Calculated properties

tetragonal BiSbOSeS(112) (space group P4/nmm, tetragonal)
functional: r²SCAN+rVV10
remark: perhaps lowered by a distortion
surface formation energy: 0.28 J/m2

hexagonal ZnGaAsPo(21$\bar{3}$0) (space group P6$_3$mc, hexagonal)
functional: r²SCAN
surface formation energy: 0.35 J/m2

LuCo4Ge2 (space group P42/mnm), (310) surface
functional: r²SCAN
surface formation energy: 1.69 J/m2

rhombohedral Fe$_8$Al(5$\bar{4}$$\bar{1}$3) (space group R$\bar{3}$, rhombohedral)
functional: r²SCAN
surface formation energy: 2.57 J/m2

triclinic Ni$_{12}$Ga$_7$GeAs$_4$(021) (space group P1, triclinic), without spin polarization
functional: r²SCAN
surface formation energy: 1.41 J/m2

trigonal V$_9$InSn$_2$(11$\bar{2}$2) (space group P$\bar{3}$c1, trigonal)
functional: PBEsol
surface formation energy: 2.16 J/m2

tetragonal MnGe$_2$(312) (space group I4/mcm, tetragonal)
functional: r²SCAN
surface formation energy: 1.01 J/m2

monoclinic Al$_2$W$_3$N$_6$(11$\bar{2}$) (space group Cm, monoclinic)
functional: r²SCAN
remark: may be polar
surface formation energy: 2.77 J/m2

orthorhombic NiS$_2$(101) (space group Pnnm, orthorhombic)
functional: r²SCAN+rVV10
surface formation energy: 0.65 J/m2

FeCo2Ga4 (space group P4/mmm), (110) surface
functional: r²SCAN
surface formation energy: 1.47 J/m2

tetragonal Cs$_2$IF(115) (space group P4/nmm, tetragonal)
functional: r²SCAN
remark: perhaps lowered by a distortion
surface formation energy: 0.13 J/m2

Mn3Ni24Ge5 (space group P4/mmm), (102) surface
functional: r²SCAN
surface formation energy: 2.44 J/m2

BaIn2BiSb (space group R-3m), (01-15) surface
functional: r²SCAN+rVV10
surface formation energy: 0.50 J/m2

monoclinic LiSiBO$_4$(110) (space group Pc, monoclinic)
functional: r²SCAN
surface formation energy: 1.02 J/m2

TiTaOs8 (space group Pm), (10-1) surface
functional: r²SCAN
surface formation energy: 3.20 J/m2

MgZr2O2N2 (space group F-43m), (100) surface
functional: r²SCAN
remark: may be polar
surface formation energy: 1.61 J/m2

triclinic Ga$_2$V$_5$S$_8$(100) (space group P1, triclinic)
functional: r²SCAN
surface formation energy: 0.71 J/m2

tetragonal Ca$_4$P$_2$Te(110) (space group I$\bar{4}$2d, tetragonal)
functional: r²SCAN+rVV10
surface formation energy: 0.92 J/m2

orthorhombic BaSrAg$_2$Bi$_2$(111) (space group Pnnm, orthorhombic)
functional: r²SCAN+rVV10
surface formation energy: 0.68 J/m2

orthorhombic LiAg$_2$VO$_4$(100) (space group Pmn2$_1$, orthorhombic)
functional: r²SCAN
surface formation energy: 0.53 J/m2

tetragonal Be$_2$ZnP$_2$(101) (space group P$\bar{4}$m2, tetragonal)
functional: r²SCAN
surface formation energy: 0.67 J/m2

monoclinic RbBe(BF$_4$)F$_2$(100) (space group Pm, monoclinic), different surface termination
functional: r²SCAN
surface formation energy: 0.27 J/m2

tetragonal Cu$_3$Pt$_2$GaIr$_6$S$_{16}$(100) (space group I$\bar{4}$2m, tetragonal)
functional: r²SCAN
surface formation energy: 0.91 J/m2

rhombohedral HgReCl$_6$(11$\bar{2}$6) (space group R$\bar{3}$, rhombohedral)
functional: r²SCAN+rVV10
surface formation energy: 0.28 J/m2